ωB97X-D3(BJ) run on gaseous Mo(OB(OSiH3)2)Cl4 finished: μ = 2.48 D